DFT results

Compound, Case, Theory, Remark, "Ni 2p3/2 BE (vs. EF, one-point calibration to experiment) [eV]"
"bare NiSi(010), in the setting Pnma, whose b is the shortest axis", "surface Ni atom (bonded to H and 4 Si, and to Si of the adsorbate; 0.2 Å above the adsorbate-free surface's top heavy atom) beside intact adsorbed SiH2(NMe2)2, coverage 0.89 per nm²", RPBE ΔSCF on r2SCAN+rVV10 geometries, "its lab check passed, but had no case like this; the thin slab distorts; the surface is metastable, as it has a lower form; its calibration, in a metal, may not carry over", 853.64